| Compound | Symmetry | Case | Theory | Remark | Result |
|---|---|---|---|---|---|
| BeGePAs | #24 | on the lattice of BeSnPAs | DFT-LDA | - | computed band gap 0.7 eV |
| GeTa3C3Sn | #38 | - | PET-OMat-S (machine-learned potential) | - | polycrystalline shear modulus in the Voigt-Reuss-Hill approximation 30.66 GPa; E_Hill 84.57 GPa; Poisson's ratio (Hill) 0.379; longitudinal wave velocity of the polycrystalline aggregate 4.113 km/s; aggregate shear-wave velocity VS 1.816 km/s; Debye temperature derived from elastic moduli 236.4 K |
| AlSr2O3H | #107 | -3% biaxial strain in the (110) plane | SevenNet-0 (machine-learned potential) | - | cell volume per atom 13 Å3/atom |
| NiHf | #129 | - | GGA-PBEsol | - | lowest zone-centre optic mode frequency (negative when imaginary) 100.9 cm^-1 |
| Bi2In2Se5 | #164 | -4.5% biaxial strain in the (0001) plane | rVV10 | without LO-TO splitting | ω_max(Γ) 174 cm^-1 |
| AlIn3P3Sb | #160 | +3.38% shear strain between [0001] and [11-20] | r2SCAN meta-GGA | - | energy relative to the unstrained structure 2.680 meV per atom; σ_shear 0.958 GPa |
| Cu2YLaS4 | #164 | - | BLYP | - | E_f -1.5 eV/atom |
| InCl2Br | #12 | +4.5% shear strain between [010] and [001] | HSE06+D3 | - | lowest zone-centre optic mode frequency (negative when imaginary) 54.85 cm^-1 |